First-principles data

NbV8Mo3 (P3m1) by DFT-r2SCAN => imaginary part of the dielectric constant due to interband transitions at 0.5 eV 66, imaginary part of the dielectric constant due to interband transitions at 0.75 eV 50, imaginary part of the dielectric constant due to interband transitions at 1 eV 50, imaginary part of the dielectric constant due to interband transitions at 1.25 eV 47, imaginary part of the dielectric constant due to interband transitions at 1.5 eV 44, imaginary part of the dielectric constant due to interband transitions at 2 eV 37
MgAg6Ga2 (C2/m) by DFT-r2SCAN => imaginary part of the dielectric constant due to interband transitions at 0.5 eV 83, imaginary part of the dielectric constant due to interband transitions at 0.75 eV 53, imaginary part of the dielectric constant due to interband transitions at 1 eV 27, imaginary part of the dielectric constant due to interband transitions at 1.25 eV 20, imaginary part of the dielectric constant due to interband transitions at 1.5 eV 16, imaginary part of the dielectric constant due to interband transitions at 2 eV 13
AmO2 (Fm-3m) by DFT-r2SCAN => imaginary part of the dielectric constant due to interband transitions at 0.5 eV 20, imaginary part of the dielectric constant due to interband transitions at 0.75 eV 6.3, imaginary part of the dielectric constant due to interband transitions at 1 eV 1.2, imaginary part of the dielectric constant due to interband transitions at 1.25 eV 3.7, imaginary part of the dielectric constant due to interband transitions at 1.5 eV 4.8, imaginary part of the dielectric constant due to interband transitions at 2 eV 1.4
Ti2NiPtCu2Al2 (P-4m2) by DFT-r2SCAN => imaginary part of the dielectric constant due to interband transitions at 0.5 eV 5.8, imaginary part of the dielectric constant due to interband transitions at 0.75 eV 32, imaginary part of the dielectric constant due to interband transitions at 1 eV 47, imaginary part of the dielectric constant due to interband transitions at 1.25 eV 38, imaginary part of the dielectric constant due to interband transitions at 1.5 eV 24, imaginary part of the dielectric constant due to interband transitions at 2 eV 18